- LiBiH6 (P312): LDA formation energy per atom 0.28 eV/atom
- MgSc2Se4 (I-42m), lattice parameters set to MgAl2Se4 values: PBEsol (remark: without LO-TO splitting) maximum zone-center phonon frequency (no LO-TO splitting) 342 cm⁻¹